We ran DFT (PBEsol) on Ag2CdS2 (P21/c, #14) and found that its computed band gap is 0.21 eV.